Simulation summary

Crystal & Space group & System & Theory & Remark & Result \\
\hline
Pt2Ni2GeSi3 & Pm & +1.6% biaxial strain in the (001) plane, other dimensions held & DFT-PBEsol & - & mean distance to the nearest neighbour 2.343 Å; shortest distance from Ge to its first shell of neighbours 2.370 Å; longest distance from Ge to its first shell of neighbours 2.876 Å \\
tetragonal zirconium silver silicide (ZrAgSi$_{2}$) & P4/nmm, no. 129 & +3.6% [110]/[001] shear strain & DFT-PBEsol & - & mean distance to the nearest neighbour 2.655 Å; shortest distance from Zr to its first shell of neighbours 2.730 Å; longest distance from Zr to its first shell of neighbours 2.828 Å \\
rhombohedral bismuth gallium oxide (BiGaO$_{3}$) & R3c, no. 161 & under biaxial strain of -2.25% in the (0001) plane, other dimensions fixed & DFT-PBEsol & - & mean distance to the nearest neighbour 1.998 Å; shortest distance from Bi to its first shell of neighbours 2.328 Å; longest distance from Bi to its first shell of neighbours 2.412 Å \\
hexagonal GeSb4Te7 & P-3m1 & +1% uniaxial strain along [0001], other dimensions held & rev-vdW-DF2 & - & mean distance to the nearest neighbour 3.036 Å; shortest distance from Sb to its first shell of neighbours 3.026 Å; longest distance from Sb to its first shell of neighbours 3.202 Å \\
ZrGe3O8 & C222 & -3% biaxial strain in the (100) plane, other dimensions held & DFT-PBEsol & - & mean distance to the nearest neighbour 1.874 Å; shortest distance from Zr to its first shell of neighbours 2.004 Å; longest distance from Zr to its first shell of neighbours 2.067 Å \\
GaAlO3 & Pmn21 & +1% biaxial strain in the (001) plane, other dimensions held & DFT-PBEsol & - & mean distance to the nearest neighbour 1.745 Å; shortest distance from Al to its first shell of neighbours 1.682 Å; longest distance from Al to its first shell of neighbours 1.813 Å \\
molybdenum rhenium sulfide (MoReS$_{4}$) & - & sheet, biaxial strain ε$_{∥}$ = +0.8% & DFT-PBE & - & mean distance to the nearest neighbour 2.396 Å; height between the outermost atoms 3.228 Å; shortest distance from Re to its first shell of neighbours 2.380 Å; longest distance from Re to its first shell of neighbours 2.415 Å \\
rhombohedral In$_{5}$Al$_{2}$P$_{2}$As$_{5}$ & R3m, no. 160 & +2% [0001] uniaxial strain, lateral dimensions fixed & DFT-PBEsol & - & mean distance to the nearest neighbour 2.555 Å; shortest distance from As to its first shell of neighbours 2.479 Å; longest distance from As to its first shell of neighbours 2.677 Å \\
Ba3Ru2O7 & I4/mmm & on the lattice of Sr3Ru2O7 & DFT-PBE & - & mean distance to the nearest neighbour 2.131 Å; mean distance from the Ba site to its first shell of neighbours 2.753 Å \\
trigonal Ge$_{2}$SbGaTe$_{5}$ & P3m1, no. 156 & under biaxial strain of +1.6% in the (0001) plane, other dimensions fixed & rev-vdW-DF2 & - & mean distance to the nearest neighbour 2.950 Å; shortest distance from Te to its first shell of neighbours 2.804 Å; longest distance from Te to its first shell of neighbours 3.206 Å \\
tetragonal calcium strontium titanium oxide (CaSrTi$_{2}$O$_{6}$) & P4/mmm, no. 123 & in the unit cell of CaSrHf$_{2}$O$_{6}$ & DFT-PBEsol & - & mean distance to the nearest neighbour 2.198 Å; mean distance from the Ti site to its 6 nearest neighbours 2.039 Å \\
tetragonal CaOsO$_{2}$Se & P4/mmm, no. 123 & in the unit cell of CaOsO$_{2}$S & DFT-PBE & - & mean distance to the nearest neighbour 2.228 Å; mean distance from the Se site to its 6 nearest neighbours 2.697 Å \\
orthorhombic CdZnSSe & Pmm2, no. 25 & +3.6% [010] uniaxial strain, lateral dimensions fixed & DFT-PBEsol & - & mean distance to the nearest neighbour 2.449 Å; shortest distance from Zn to its first shell of neighbours 2.374 Å; longest distance from Zn to its first shell of neighbours 2.487 Å \\
tetragonal ordered Hf$_{0.5}$Ti$_{0.5}$O$_{2}$ & P$\bar{4}$m2, no. 115 & in the unit cell of HfZrO$_{4}$ & DFT-PBEsol & - & mean distance to the nearest neighbour 2.004 Å; mean distance from the Ti site to its 4 nearest neighbours 1.984 Å \\
monoclinic scandium indium oxide (ScInO$_{3}$) & C2/m, no. 12 & in the unit cell of ScGaO$_{3}$ & DFT-PBE & - & mean distance to the nearest neighbour 2.013 Å; mean distance from the In site to its 4 nearest neighbours 2.019 Å \\
orthorhombic ordered Mg$_{0.5}$Zn$_{0.5}$O & Pmc2$_{1}$, no. 26 & +1.5% [001]/[100] shear strain & DFT-PBEsol & - & mean distance to the nearest neighbour 1.967 Å; shortest distance from O to its first shell of neighbours 1.961 Å; longest distance from O to its first shell of neighbours 1.988 Å \\
trigonal ordered InAs$_{0.25}$Sb$_{0.75}$ & P3m1, no. 156 & in the unit cell of Ga$_{4}$AsSb$_{3}$ & DFT-PBE & - & mean distance to the nearest neighbour 2.623 Å; mean distance from the In site to its 4 nearest neighbours 2.645 Å \\
trigonal hafnium zirconium tin selenide (HfZrSnSe$_{6}$) & P3m1, no. 156 & in the unit cell of HfZrSnS$_{6}$ & PBE+D3(BJ) & - & mean distance to the nearest neighbour 2.648 Å; mean distance from the Se site to its 3 nearest neighbours 2.648 Å \\
SnSc2Te4 & R-3m & on the lattice of GeSc2Te4 & rVV10 & - & mean distance to the nearest neighbour 2.955 Å; mean distance from the Sn site to its 6 nearest neighbours 3.150 Å \\
monoclinic Ga$_{2}$Al$_{4}$As$_{3}$Sb$_{3}$ & Cm, no. 8 & +6.75% [100]/[010] shear strain & DFT-PBEsol & - & mean distance to the nearest neighbour 2.500 Å; shortest distance from Sb to its first shell of neighbours 2.582 Å; longest distance from Sb to its first shell of neighbours 2.666 Å \\
monoclinic CrVCN & Pm, no. 6 & in the unit cell of CrHfCN & DFT-PBEsol & doubtful & mean distance to the nearest neighbour 2.010 Å; mean distance from the V site to its 6 nearest neighbours 2.166 Å \\
WSSe & - & sheet & DFT-PBEsol & - & mean distance to the nearest neighbour 2.437 Å; height between the outermost atoms 3.380 Å; lattice constant a 3.208 Å; lattice constant b 5.548 Å; mean distance from the W site to its 6 nearest neighbours 2.461 Å \\
trigonal InCu$_{2}$ intermetallic & P$\bar{3}$m1, no. 164 & in the unit cell of AgCu$_{2}$ & DFT-r2SCAN & - & mean distance to the nearest neighbour 2.542 Å; mean distance from the In site to its 12 nearest neighbours 2.731 Å \\
monoclinic In$_{2}$Al$_{3}$BN$_{6}$ & Cm, no. 8 & in the unit cell of Ga$_{2}$Al$_{3}$BN$_{6}$ & DFT-PBE & - & mean distance to the nearest neighbour 1.781 Å; mean distance from the In site to its 4 nearest neighbours 2.053 Å \\